{"formula": "MoPt3", "sg": "#221", "case": "-0.75% biaxial strain in the (001) plane", "xc": "PBEsol+DMFT", "largest screened d-shell local moment in the paramagnetic phase [Bohr magnetons]": 0.752, "maximum equal-time d-shell moment [Bohr magnetons]": 1.956, "quasiparticle mass renormalization": 1.353}
{"formula": "Fe4IrGa5", "sg": "P4/mmm", "case": "on the lattice of Fe4IrAl5", "xc": "PBEsol+DMFT", "largest screened d-shell local moment in the paramagnetic phase [Bohr magnetons]": 0.695, "maximum equal-time d-shell moment [Bohr magnetons]": 1.800, "quasiparticle mass renormalization": 1.746}
{"formula": "ReS3Se3V2", "sg": "#8", "xc": "PBEsol+DMFT", "largest screened d-shell local moment in the paramagnetic phase [Bohr magnetons]": 0.398, "maximum equal-time d-shell moment [Bohr magnetons]": 1.821, "quasiparticle mass renormalization": 1.416}
{"formula": "ZrNi7", "sg": "P-6m2", "case": "on the lattice of NbNi7", "xc": "PBEsol+DMFT", "largest screened d-shell local moment in the paramagnetic phase [Bohr magnetons]": 0.252, "maximum equal-time d-shell moment [Bohr magnetons]": 1.046, "quasiparticle mass renormalization": 1.750}